Computed values

| Formula | Symmetry | Case | Method | Remark | Surface energy [J/m²] | experiment |
|---|---|---|---|---|---|---|
| ordered Ge$_{0.5}$Si$_{0.5}$O$_2$ | Cmmm | (010) facet, 9.2 Å thin film | optB88-vdW | doubtful: it includes the strain energy of another functional's geometry | 1.4 | - |
| ilmenite-type ZnSnO3 | R-3 | (0001) surface, 9.5 Å film | PBE | - | 0.3 | - |
| Ge$_4$S$_2$SeTe | Cm | (010) facet, 4.0 Å thin film | PBEsol | - | 0.3 | - |
| TeO$_3$ | Pnma | (100) facet, 7.9 Å thin film | RPBE | doubtful: it includes the strain energy of another functional's geometry | 0.9 | - |
| B3 MgSe | - | (110) facet, 8.4 Å thin film | MACE-MPA-0 (machine-learned potential) | - | 0.5 | - |
| Co$_6$Fe | R$\bar{3}$m | (11$\bar{2}$0) facet, 3.7 Å thin film | MEAM (force field) | - | 2.2 | - |
| LuNaS$_2$ | R$\bar{3}$m | (11$\bar{2}$0) facet, 3.8 Å thin film | PBE+D3 | doubtful: it includes the strain energy of another functional's geometry | 0.9 | - |
| WTaSi$_4$ | Cmmm | (010) facet, 4.0 Å thin film | optB86b-vdW | doubtful: it includes the strain energy of another functional's geometry | 2.5 | - |
| MgZn3O4 | P3m1 | (11-20) surface, 6.5 Å film | vdW-DF | doubtful: it includes the strain energy of another functional's geometry | 1.3 | - |
| Al$_2$B$_3$P$_5$ | Cm | (010) facet, 3.4 Å thin film | PET-OMat-S (machine-learned potential) | - | 0.7 | - |
| CrF$_2$ | P2$_1$/c | (001) facet, 11.8 Å thin film | PBEsol | - | 0.9 | - |
| PtZrGe$_2$ | Pmn2$_1$ | (100) facet, 8.2 Å thin film | PBEsol | doubtful: it includes the strain energy of another functional's geometry | 1.4 | - |
| alpha-quartz SiO2 | P3121 | (0001) surface, 11.0 Å film | PBE | - | 2.2 | SiO2 (quartz, P3121): mean surface energy 0.78 J/m² (powder) |
| khatyrkite (CuAl$_2$) | - | (101) facet, 7.5 Å thin film | MACE-MPA-0 (machine-learned potential) | - | 1.0 | - |
| CuO | P4$_2$/mmc | (101) facet, 12.6 Å thin film | vdW-DF-cx | doubtful: it includes the strain energy of another functional's geometry | 0.9 | - |
| alpha-MoB$_2$ | - | (11$\bar{2}$0) facet, 10.6 Å thin film | r²SCAN | - | 2.2 | - |